r2SCAN+rVV10 gives Rb3Ac3NpSe8 [R-3m] a calculated band gap of 1.4 eV.

r2SCAN meta-GGA predicts that monoclinic Al3Ta4Hf2C3 [C2/c] has a calculated band gap of 0.0 eV.

HSE06 hybrid DFT predicts that monoclinic CoOF3 [C2/m] has a calculated band gap of 2.8 eV.

r2SCAN meta-GGA gives tetragonal In2La2Sr [P4/mbm] a calculated band gap of 0.0 eV.

HSE06 hybrid DFT gives trigonal PaCrYO6 [P312] a calculated band gap of 2.1 eV.

HSE06 hybrid DFT gives triclinic PtC6N4H12Cl2 [P-1] a calculated band gap of 4.4 eV.

HSE06 hybrid DFT gives monoclinic Rb4As2Se5 [Cm] a calculated band gap of 2.5 eV.

HSE06 hybrid DFT predicts that trigonal NiMgPbF6 [P-31c] has a calculated band gap of 6.0 eV.

r2SCAN meta-GGA predicts that rhombohedral BiTmCa2O6 [R3] (remark: 4f levels left out) has a calculated band gap of 2.7 eV.

r2SCAN+rVV10 predicts that RbCaHgCl5 [C2/c] has a calculated band gap of 3.4 eV.

HSE06 hybrid DFT predicts that orthorhombic BaP10 [Cmc21] has a calculated band gap of 1.9 eV.

HSE06 hybrid DFT predicts that rhombohedral NiRbPO4 [R-3] has a calculated band gap of 5.4 eV.

r2SCAN+U predicts that monoclinic FeClO2 [P2/c] has a calculated band gap of 1.0 eV.

r2SCAN+rVV10 predicts that monoclinic BiBa3 [P21/m] has a calculated band gap of 0.0 eV.

HSE06 hybrid DFT gives trigonal Ga2AgRbCl8 [P-3] a calculated band gap of 4.6 eV.

HSE06 hybrid DFT gives monoclinic PbAtBr2 [C2/m] a calculated band gap of 2.1 eV.